According to r2SCAN on r2SCAN+rVV10 geometries, one H2 molecule in Al2SiO5 with an amorphous structure (at the migration bottleneck of one glass model, inside a ring with 5 Al, 1 Si and 6 O members, centred 1.75 Å from the nearest atom before gas insertion, tightest contact 1.90 Å from guest H to host O) (remark: not checked against measurements; a learned potential made the glass; counted from a lower form of the glass) has a barrier to diffusion (highest point of the easiest path through the glass, relative to the lowest site) of 1.30 eV.

According to r2SCAN+rVV10, one NH3 molecule in hydrogenated amorphous silicon, with 10% H (modelled as H12Si108) (at one cell's bottleneck, in a ring of 12 Si atoms, centred 2.25 Å from the nearest atom of the undisturbed glass, closest contact H to H 1.79 Å) (remark: not checked against measurements; a learned potential made the glass; bonds of the glass change; for the intact gas, which may also react with the glass; another electronic state may be lower; a lower path may be missing; counted from a lower form of the glass) has a barrier to diffusion (highest point of the easiest path through the glass, relative to the lowest site) of 3.86 eV.

According to rev-vdW-DF2 on r2SCAN+rVV10 geometries, one Kr atom in amorphous Si46N32C26H28 (SiCN:H, [H] = 21 at.%) (remark: not checked against measurements; the glass is a bond-switching model; in some cells counted from a lower form of the glass) has a barrier to diffusion (highest point of the easiest path through the glass, relative to the lowest site, median over 5 cells) of 3.13 eV.

At the r2SCAN on r2SCAN+rVV10 geometries level, one H2 molecule in amorphous InGaZnO4 (at one cell's bottleneck, in a ring of 2 Ga, 1 In, 2 Zn and 5 O atoms, centred 1.55 Å from the nearest atom of the undisturbed glass, closest contact H to O 1.86 Å) (remark: not checked against measurements; a learned potential made the glass; bonds of the glass change; for the intact gas, which may also react with the glass; the energy may include a settling of the glass) shows a barrier to diffusion (highest point of the easiest path through the glass, relative to the lowest site) of 1.43 eV.

At the r2SCAN+rVV10 level, one N2 molecule in organosilicate glass (SiCOH) with CH3/Si = 1/3 (Si30C10O55H30 model) (remark: not checked against measurements; the glass is a bond-switching model; in some cells what the saddle joins is unconfirmed, or the top is approximate, as no saddle converged, or the barrier is only a lower bound for its path, or a structure isn't fully relaxed) shows a barrier to diffusion (highest point of the easiest path through the glass, relative to the lowest site, median over 5 cells) of 0.66 eV and a barrier to diffusion with zero-point energy (highest point of the easiest path through the glass, relative to the lowest site, median over 5 cells) of 0.69 eV.

At the r2SCAN on r2SCAN+rVV10 geometries level, one NO molecule in hydrogenated amorphous silicon nitride (SiN:H) with 20% H (modelled as Si44N62H26) (remark: not checked against measurements; the glass is a bond-switching model; the search can miss sites where the gas takes an electron or reacts; for the intact gas, which may also react with the glass; in some cells the gas is partly an ion, which semilocal DFT favours, or the gas reacts beyond the saddle, or some of the gas's spin passes to the glass, or a lower site may be missing) shows a barrier to diffusion (highest point of the easiest path through the glass, relative to the lowest site, median over 5 cells) of 1.76 eV.

At the rev-vdW-DF2 on r2SCAN+rVV10 geometries level, one H2 molecule in Ga2O3 with an amorphous structure (remark: not checked against measurements; a learned potential made the glass; for the intact gas, which may also react with the glass; in some cells a lower site may be missing) shows a barrier to diffusion (highest point of the easiest path through the glass, relative to the lowest site, median over 5 cells) of 1.70 eV.

At the r2SCAN on r2SCAN+rVV10 geometries level, one Ar atom in Al2O3 with an amorphous structure (remark: not checked against measurements; a learned potential made the glass; in some cells the gas only turns or shifts at the saddle, or a lower path may be missing, or counted from a lower form of the glass) shows a barrier to diffusion (highest point of the easiest path through the glass, relative to the lowest site, median over 5 cells) of 3.81 eV.